Calculated properties

AuAgPd2 (space group I4/mmm)
functional: r²SCAN
average Bader volume of Pd: 15.7 Å3
average Bader volume of Ag: 14.9 Å3
average Bader volume of Au: 17.9 Å3

CsGaGeSe3 (space group Cmcm)
functional: r2SCAN+rVV10
average Bader volume of Cs: 37.5 Å3
average Bader volume of Ga: 14.2 Å3
average Bader volume of Ge: 17.6 Å3
average Bader volume of Se: 34.6 Å3

Zr3PbBa4O12 (space group Im-3m)
functional: r²SCAN
average Bader volume of Ba: 22.8 Å3
average Bader volume of Pb: 12.8 Å3
average Bader volume of Zr: 9.9 Å3
average Bader volume of O: 14.0 Å3

IrLaGe (space group P63/mmc)
functional: r²SCAN
average Bader volume of La: 21.5 Å3
average Bader volume of Ir: 26.8 Å3
average Bader volume of Ge: 19.3 Å3

C12H18Fe3N4O18 (space group P-1)
functional: r2SCAN+U+rVV10
average Bader volume of N: 13.3 Å3
average Bader volume of H: 2.2 Å3
average Bader volume of Fe: 9.8 Å3
average Bader volume of C: 6.7 Å3
average Bader volume of O: 16.1 Å3

Sr8AuN2 (space group C2/m)
functional: r2SCAN+rVV10
average Bader volume of Sr: 44.2 Å3
average Bader volume of Au: 59.7 Å3
average Bader volume of N: 29.6 Å3

Ga2ZnPt4Fe (space group P4/mmm)
functional: r²SCAN
average Bader volume of Fe: 9.8 Å3
average Bader volume of Pt: 18.6 Å3
average Bader volume of Zn: 10.1 Å3
average Bader volume of Ga: 10.7 Å3

AuPd4Sc (space group Cmmm)
functional: r²SCAN
average Bader volume of Sc: 9.7 Å3
average Bader volume of Pd: 16.6 Å3
average Bader volume of Au: 19.1 Å3

Al7CuBa2 (space group P-4m2)
functional: r²SCAN
average Bader volume of Ba: 26.5 Å3
average Bader volume of Cu: 22.3 Å3
average Bader volume of Al: 22.1 Å3

LiTlI4O12 (space group P-1)
functional: r2SCAN+rVV10
average Bader volume of Li: 3.2 Å3
average Bader volume of Tl: 15.4 Å3
average Bader volume of I: 16.4 Å3
average Bader volume of O: 15.7 Å3

C15H8ClNO2 (space group P-1)
functional: r2SCAN+rVV10
average Bader volume of C: 9.6 Å3
average Bader volume of H: 6.5 Å3
average Bader volume of O: 15.7 Å3
average Bader volume of N: 10.7 Å3
average Bader volume of Cl: 32.4 Å3

SrReON2 (space group P1)
functional: r²SCAN
average Bader volume of Sr: 15.2 Å3
average Bader volume of Re: 10.0 Å3
average Bader volume of O: 12.0 Å3
average Bader volume of N: 12.1 Å3